Computed values

| Formula | Space group | System | Theory | Atomic volume [Å³/atom] |
|---|---|---|---|---|
| rhombohedral B1 Si1 | R3m | - | HISS | 10.0 |
| orthorhombic Al2 As4 B1 Ga1 | Pmm2 | - | r²SCAN+rVV10 | 20.3 |
| monoclinic Cd1 Sn1 Te4 Zn2 | C2/m | biaxial ε∥ = +3%, (010) plane | r²SCAN | 27.5 |
| KIF | I4/mmm | - | PBEsol | 27.2 |